Simulation summary

| formula | symmetry | functional | calculated least direct gap [eV] | calculated band gap with spin-orbit coupling [eV] | calculated least direct gap with spin-orbit coupling [eV] |
|---|---|---|---|---|---|
| CsRbBr$_2$ | P4/mmm | HSE06 | 5.43 | 5.23 | 5.23 |